Formula  System  Theory  Remark  Rising-edge energy at 0.25 Mb in the O K-edge absorption spectrum [eV]  O K-edge XAS centroid (528–548 eV) [eV]  Energy of the 1st of 4 peaks in the oxygen K-edge X-ray absorption spectrum [eV]  O K-edge photoabsorption peak location (no. 2 of 4) [eV]  Position of the 3rd of 4 oxygen K-edge X-ray absorption peaks [eV]  Energy of the 4th of 4 peaks in the oxygen K-edge X-ray absorption spectrum [eV]
amorphous InGaZnO4 (cooled at 270 K/ps)  O atom (neighbours In at 2.03 Å (which has 5 O), In at 2.15 Å (5 O), In at 2.28 Å (6 O)), defect-free, quenched sample 8, 1 eV broadening, energy scale calibrated to ZnO's measured peak  r2SCAN with a full core hole  such values missed their lab check; a learned potential made the glass  530.94  538.28  532.9  537.7  542.0  545.7